[GGA-PBEsol] Fe2IrAl3(1 1 0) surface (space group P4/mmm, #123), 4.1 Å film: mean nearest-neighbour distance = 2.496 Å, film thickness measured between the outermost atomic centers = 2.812 Å, shortest interatomic distance = 2.492 Å
[r2SCAN+D3(BJ)] GeSiC2 (space group R3m), neutral Ge vacancy, 28-atom cell (remark: doubtful: a label or description may not fit the structure that was computed): average outward relaxation of the first-neighbor shell around the defect = 0.163 Å
[HSE] YAlN2 (space group P-4m2, #115), Sn incorporated on the Al sublattice (Sn_Al), 1 in 8 (remark: doubtful: it includes the strain energy of another functional's geometry): substitution energy E_sub = 3.58 eV
[r²SCAN] Cu7Zn2 (space group P-62m, #189): E_f = -0.02 eV/atom
[SCAN+rVV10] TiFe2Rh (space group F-43m), (110) surface, 4.2 Å film (remark: doubtful): calculated Eg = 0.00 eV
[r2SCAN+rVV10] ordered ZnTe0.5Se0.5 (space group P4mm, #99): mean atomic volume = 24.8 A^3/atom
[HSE] HfCuSiAs(1 0 0) surface (space group P4/nmm, #129), 5.4 Å film (remark: doubtful: it includes the strain energy of another functional's geometry): specific surface energy = 1.99 J/m2
[HSEsol] Pd2AsTe(11-20) surface (space group P-6m2, #187), 4.0 Å film: calculated Eg = 0.00 eV
[r²SCAN] RbLaTl2I6 (space group R3, #146), In incorporated on the Tl sublattice (In_Tl) (site 1 of 2), 1 in 6: substitution energy E_sub = 0.50 eV
[r2SCAN+D3(BJ)] dicopper telluride (space group Cmcm, #63): D(E) averaged from about 0.4 eV below to about 0.4 eV above EF = 0.392 states/eV per atom
[GGA-PBEsol] Na2SVO4F3 (space group P-1, #2): maximum local spin moment = 1.609 Bohr magnetons
[LDA] MoRuNi, film, in (010) orientation,, about 8 Å thick (on the ordered crystal's own axes), with Co for the outermost Ni: D(E) averaged from about 0.2 eV below to about 0.2 eV above EF = 1.157 states/eV per atom, DOS spin polarization near EF = -14.57 %, maximum local spin moment = 1.056 Bohr magnetons
[LDA] LaIrCoSi2 (space group I-4m2), Zn substituting for Co, 1 in 5 (remark: doubtful: it includes the strain energy of another functional's geometry): substitution energy E_sub = 1.08 eV
[r²SCAN] NpAl2 (space group Fd-3m, #227), neutral Np on the Al site (Np_Al), 24-atom cell, Np-rich (remark: doubtful: it includes the strain energy of another functional's geometry): formation energy E_f = 1.91 eV
[rev-vdW-DF2] TiRuO3 (space group P2_1/m, #11) (remark: doubtful: it includes the strain energy of another functional's geometry): E_f = -1.98 eV/atom
[HSEsol] Hg2Zn2SeTe3(11-20) surface (space group P3m1, #156), 10.9 Å film: CBM depth below vacuum = 4.15 eV